We ran r²SCAN on NbVMoRu (space group F$\bar{4}$3m, cubic) and found that its ΔE$_f$ is -0.26 eV atom⁻¹. When Y$_2$Ru$_2$Ge$_2$C (space group C2/m, monoclinic) is calculated with r²SCAN, the imaginary part of the interband dielectric function at 0.5 eV is 32, the imaginary part of the interband dielectric function at 0.75 eV is 34, the imaginary part of the interband dielectric function at 1 eV is 28, the imaginary part of the interband dielectric function at 1.25 eV is 23, the imaginary part of the interband dielectric function at 1.5 eV is 17 and the imaginary part of the interband dielectric function at 2 eV is 15. We ran r²SCAN+rVV10 on Rb$_3$Bi$_3$SnS$_8$ (space group R$\bar{3}$m, rhombohedral) and found that its ΔE$_f$ is -0.84 eV atom⁻¹. When SrP$_5$ (space group P2$_1$, monoclinic) is calculated with r²SCAN, the nearest-neighbour spacing d(P–P) is 2.13 angstrom and the nearest-neighbour Sr–P distance is 3.04 angstrom. We ran r²SCAN+U on Mg30CoMnO32 (space group P4/mmm) and found that its mean net atomic charge of Mg from Bader analysis is 1.74 e, its mean net atomic charge of Co from Bader analysis is 1.31 e, its mean net atomic charge of Mn from Bader analysis is 1.47 e and its mean net atomic charge of O from Bader analysis is -1.72 e. We ran r²SCAN+rVV10 on RuBr$_4$F$_6$ (space group P2$_1$/c, monoclinic) and found that its ΔE$_f$ is -1.23 eV atom⁻¹. We ran r²SCAN on IrZn$_4$ (space group I4/m, tetragonal) and found that its average atomic basin volume of iridium from Bader analysis is 20.1 Å^3 and its average atomic basin volume of zinc from Bader analysis is 12.2 Å^3. We ran r²SCAN on Cu$_2$NiSi (space group I$\bar{4}$m2, tetragonal) and found that its ΔE$_f$ is -0.18 eV atom⁻¹. We ran r²SCAN+rVV10 on C$_{16}$H$_{12}$Cd$_3$N$_2$O$_{16}$ (space group P$\bar{1}$, triclinic) and found that its Pugh's ratio B/G is 2.15, its compressional wave velocity is 4.36 km s⁻¹, its transverse acoustic velocity is 2.34 km s⁻¹, its mean sound velocity v$_m$ is 2.61 km s⁻¹, its Debye characteristic temperature is 360 K and its minimum lattice thermal conductivity is 1.1 W/m·K. We ran HSE on Sr$_2$ZnSbAs (space group Cmc2$_1$, orthorhombic) and found that its computed E$_g$ is 0.76 eV. We ran r²SCAN+rVV10 on TiTeSe4 (space group P2/m) and found that its energy above the convex hull is 27 meV per atom, its energy of cohesion is 3.67 eV atom⁻¹, its calculated density is 5.41 g/cm³ and its formation energy E$_f$ calculated with spin–orbit coupling (SOC) is -0.625 eV atom⁻¹. We ran r²SCAN on Zr$_4$Pt (space group I4/mmm, tetragonal) and found that its unscreened Drude plasma energy is 4.21 eV, its smallest principal Drude plasma energy ħω_p is 3.02 eV, its lowest volume plasmon energy E$_p$ is 15.89 eV, its quasi-static Q$_{LSPR}$ (−ε$_1$/ε$_2$) at 633 nm is 0.32, its absorptance averaged over the solar spectrum in the opaque limit is 35 % and its visible transmittance T$_{vis}$ at a film thickness of 10 nm is 23 %.